- gaseous RuOCl2, name: dichlorooxoruthenium: binary-encounter-Bethe (BEB) theory on Hartree-Fock orbitals with an ωB97M-V threshold (remark: not checked against measurements; Hartree-Fock's electronic state may differ from DFT's; a ground state's spin is unsure) electron-impact ionisation rate coefficient for Maxwellian electrons at kT = 2 eV 1.5e-16 m³/s, electron-impact ionisation rate coefficient for Maxwellian electrons at kT = 3 eV 1.6e-15 m³/s, electron-impact ionisation rate coefficient for Maxwellian electrons at kT = 5 eV 1.2e-14 m³/s, electron-impact ionisation rate coefficient for Maxwellian electrons at kT = 10 eV 7e-14 m³/s
- pristine Cu(100), ordered monolayer of the carboxylic acid C9H18O2 (R-COOH → RCOO* + ½ H2, R = octyl), 3.94 molecules per nm², 1 per cell: optB88-vdW on rev-vdW-DF2 geometries (remark: this kind of calculation missed its lab check; such changes were mostly too negative; noisy by about 0.05 eV) coating-induced work function change -0.78 eV
- Ga-for-W substitution in amorphous WN, mean over sites: PBEsol on r2SCAN geometries (remark: not checked against measurements; a learned potential made the glass; only 1 site gave a value; sites were chosen for an easy hop of the host's atom) barrier to jump into a neighbouring W vacancy 0.22 eV
- Ga adsorbed on free-standing single-layer GaSe: rev-vdW-DF2 equilibrium charge state at midgap 1 e
- gas-phase reaction Zr(MeCp)Et3 → Zr(MeCp)HEt2 + C2H4: PBE0-D3(BJ) (remark: not checked against measurements) ΔrH(298 K) 111.5 kJ/mol, entropy of reaction at 298 K and 1 bar 141 J/(mol K)
- the reaction CH3CH2OH* → CH3CH2O* + H* on Ni(111): rev-vdW-DF2 (remark: not checked against measurements) ΔE of reaction with adsorbates at infinite separation -0.64 eV
- a free-standing (010) film of 6 cation layers cut from monoclinic (P21/c) Hf0.5Zr0.5O2, Hf and Zr in alternate planes, at +1.5% biaxial strain, bare: r2SCAN+rVV10 (remark: not checked against measurements; the k-mesh can miss a band edge) electron affinity measured from the bulk E_C to the mean of the two surface vacuum levels 3.85 eV
- Ti_Zn + H near the interface of amorphous Al2O3 on amorphous InGaZn4O7, 2.3 Å into the amorphous InGaZn4O7 from interface 1: HSE06 (remark: one site in one model) integrated spin density in charge state +2 1 μ_B, peak single-atom spin from Hirshfeld population analysis, on Ti, in the +2 charge state 0.83 μ_B
- H at an interstitial site in amorphous In-Ga-Zn oxide (In:Ga:Zn = 2:3:1 at. ratio), 174-atom sample no. 1: DD-PBE0 + transition-state theory with r2SCAN prefactors (remark: a learned potential made the glass; the activation energy is too high, to judge by measurements) activation energy of the defect diffusion coefficient, charge +1, 100–400 °C 1.29 eV, log10 D_0 (cm²/s), q = +1, 100–400 °C -0.8
- CH3CO adsorbed on Mo(321): r2SCAN+rVV10//rev-vdW-DF2 (remark: the same calculation in rev-vdW-DF2 missed its lab check) reaction energy to form it from the gases CH4, H2O and H2 0.66 eV
- Co impurity at the Ru(0001)/Ti(0001) CSL interface, one solute atom per 1.01 nm², matched at 16:13 surface cells, rotated by 13.9°, Ti strained by 2.2% and 2.2%: r2SCAN (remark: not checked against measurements; an idealized interface, with no sites tried inside the Ti; the conductor would break within itself first) surface segregation energy of the solute at the Ti fracture surface relative to a substitutional site in bulk Ru (negative = favorable) 0.00 eV
- interstitial fluorine in amorphous indium zinc oxide (In:Zn = 2:1), at a site where it rests at charge -1 as a fluoride ion, with F bonded to In at 2.19 Å, In at 2.22 Å, Fermi level at the conduction band minimum, against ½F2: DD-PBE0 (remark: a learned potential made the glass; not checked against measurements; one site in one model) defect formation energy E^f[X^q] for q = -1 -3.00 eV